First-principles data

Mg2CdHgSe4 [I-4, #82]
functional: DFT (PBEsol)
heat of formation: -0.79 eV per atom